First-principles data

(001)-oriented MnP-type NiSi surface, t_film = 11.2 Å | revPBE (remark: doubtful: it includes the strain energy of another functional's geometry) | E_surf 1.90 J m⁻²
(001)-oriented NbV2Si6 surface (space group C222, no. 21), t_film = 6.5 Å | PET-OMAD-S (machine-learned potential) | E_surf 2.21 J m⁻²
(0001)-oriented trigonal YOF surface, t_film = 12.5 Å | revPBE (remark: doubtful: it includes the strain energy of another functional's geometry) | E_surf 0.73 J m⁻²
(100)-oriented NbAs2 surface (space group C2/m, no. 12), t_film = 12.2 Å | PBEsol | E_surf 1.67 J m⁻²
(10-10)-oriented hcp Ni surface, t_film = 4.2 Å | vdW-DF-cx (remark: doubtful: it includes the strain energy of another functional's geometry) | E_surf 2.85 J m⁻²; vs experiment: Ni (Fm-3m): mean surface energy = 2.28 J/m² (solid-vapor surface)
(11-20)-oriented VN surface (space group P6_3/mmc, no. 194), t_film = 4.1 Å | PBE | E_surf 2.80 J m⁻²
(0001)-oriented corundum-type In2O3 surface (space group R-3c, no. 167), t_film = 9.8 Å | PBE | E_surf 1.04 J m⁻²
B3PAsSb (space group P3m1), (11-20) surface, 5.1 Å film | WC (remark: doubtful: it includes the strain energy of another functional's geometry) | E_surf 1.49 J m⁻²
(010)-oriented ScCu2InO4 surface (space group C2/m, no. 12), t_film = 8.1 Å | PBEsol (remark: doubtful: it includes the strain energy of another functional's geometry) | E_surf 1.06 J m⁻²
(110)-oriented NiCuAl2 surface (space group P4/mmm, no. 123), t_film = 6.2 Å | LDA | E_surf 1.77 J m⁻²
(110)-oriented WGeSi surface (space group I4mm, no. 107), t_film = 6.9 Å | LDA (remark: doubtful: it includes the strain energy of another functional's geometry) | E_surf 2.28 J m⁻²
CoNiGeSi (space group P21), (001) surface, 4.6 Å film | LDA (remark: doubtful: it includes the strain energy of another functional's geometry) | E_surf 1.68 J m⁻²
(11-20)-oriented Na2PtC2 surface (space group P-3m1, no. 164), t_film = 4.5 Å | PBE | E_surf 0.38 J m⁻²
BiYO3 (space group P3m1), (11-20) surface, 5.6 Å film | PBE | E_surf 0.56 J m⁻²
Ga4PAs3 (space group R3m), (11-20) surface, 4.0 Å film | PBE | E_surf 0.45 J m⁻²
Ir3Pt (space group Pmmn), (010) surface, 5.8 Å film | PBEsol | E_surf 2.98 J m⁻²